Simulation summary

## SrAgNiAs2 (I-4m2), +2% biaxial strain in the (001) plane
MACE-MPA-0 (machine-learned potential) results
remark: without LO-TO splitting
top zone-centre optical mode: 179 cm-1

## Hg3SeTe2 (Imm2), in the Cd3SeTe2 lattice
DFT-PBEsol results
remark: without LO-TO splitting
top zone-centre optical mode: 169 cm-1

## Hf3TiO8 (Amm2)
DFT-PBEsol results
remark: without LO-TO splitting
top zone-centre optical mode: 726 cm-1

## KCs (Pm-3m), -2% (001) biaxial strain
DFT-PBEsol results
remark: doubtful: the differences between the cells may be largely numerical noise or rounding; without LO-TO splitting
top zone-centre optical mode: 60 cm-1

## Zr2Ru3N5 (R-3m)
PET-OMat-S (machine-learned potential) results
remark: without LO-TO splitting
top zone-centre optical mode: 590 cm-1

## Rb3K3Ag2O2 (P4mm)
MACE-MPA-0 (machine-learned potential) results
remark: without LO-TO splitting
top zone-centre optical mode: 240 cm-1

## Al2PSb (R3m)
DFT-PBEsol results
remark: without LO-TO splitting
top zone-centre optical mode: 418 cm-1

## Al2GaInO6 (R3)
DFT-PBE results
remark: without LO-TO splitting
top zone-centre optical mode: 658 cm-1

## Hg2STe (P3m1)
Stillinger-Weber (force field) results
remark: without LO-TO splitting
top zone-centre optical mode: 329 cm-1

## Zn3HgS3Se (P3m1)
MACE-MPA-0 (machine-learned potential) results
remark: without LO-TO splitting
top zone-centre optical mode: 308 cm-1

## W2MoO9 (Cmmm)
PET-OMat-S (machine-learned potential) results
remark: without LO-TO splitting
top zone-centre optical mode: 935 cm-1

## CrFeNi2 (P4mm)
MACE-MPA-0 (machine-learned potential) results
remark: without LO-TO splitting
top zone-centre optical mode: 246 cm-1